{"formula": "Ga₂O₃ in the amorphous state", "case": "O atom (bonded to 4 Ga at 1.87 to 2.18 Å), quenched structure 8, no defects", "xc": "r²SCAN", "remark": "such values missed their lab check; a learned potential made the glass", "¹⁷O NMR quadrupolar coupling parameter C_Q [MHz]": 2.94, "EFG asymmetry parameter η": 0.76}
{"formula": "amorphous gallium zinc oxide with an atomic Ga:Zn ratio of 1:1", "case": "O atom (of a hydroxyl; neighbours Ga at 1.93 Å (which has 5 O), Zn at 1.98 Å (4 O), Zn at 2.31 Å (5 O); H at 0.972 Å; 0.97 Å from the defect) at interstitial H (charge -1; as a hydroxyl; nearest metals Zn at 2.4 Å, Ga at 2.4 Å, Zn at 2.4 Å, Zn at 2.6 Å and Ga at 3.2 Å)", "xc": "LAK ΔSCF on r²SCAN geometries", "remark": "a learned potential made the glass; metals trap two of the electrons; includes a lasting rearrangement of the glass; without the cell's charged background, about 0.2 eV higher per unit of positive charge", "O 1s binding energy relative to the average for oxygen in the defect-free film [eV]": 1.75}